First-principles data

1. Sc2As2SeS3Te2, sheet: GGA-PBEsol (remark: doubtful: the result may have an error that comes from the set-up or the analysis) average As-site bond length (first coordination sphere) 2.730 Å
2. As2 Ge2 S1 Te4 (Cm, #8): r2SCAN meta-GGA (remark: doubtful: the result may have an error that comes from the set-up or the analysis) average As-site bond length (first coordination sphere) 2.916 Å
3. As4 S1 Se1 (Pc, #7): GGA-PBEsol average As-site bond length (first coordination sphere) 2.893 Å
4. Al1 As1 B2 N2 (Cm, #8): GGA-PBEsol average As-site bond length (first coordination sphere) 2.072 Å
5. Al3 As4 B5 N4 (Cm, #8): GGA-PBE average As-site bond length (first coordination sphere) 2.504 Å
6. As8 Ge3 Si2 Sn1 (Pm, #6): GGA-PBEsol average As-site bond length (first coordination sphere) 2.448 Å
7. Pd3Cd3As2 (Pm): GGA-PBEsol average As-site bond length (first coordination sphere) 2.870 Å
8. Al2 As6 B1 In3 (Cm, #8): GGA-PBE average As-site bond length (first coordination sphere) 2.416 Å
9. Ga2AlBAs4 (Pm): GGA-PBE average As-site bond length (first coordination sphere) 2.360 Å
10. As6 B1 In3 Y2 (Cm, #8): GGA-PBE average As-site bond length (first coordination sphere) 2.666 Å
11. TaNbAs2O10 (Pm), on the lattice of TaNbV2O10: r2SCAN meta-GGA (remark: doubtful: the result may have an error that comes from the set-up or the analysis) average As-site bond length (first coordination sphere) 1.858 Å
12. As2SeTe2 (C2/m): PBE+D3(BJ) average As-site bond length (first coordination sphere) 2.757 Å